Calculated properties

According to DFT-r2SCAN, RuNi2Si6 in Immm has a density of states within about 0.4 eV of the Fermi energy of 0.224 states/eV per atom.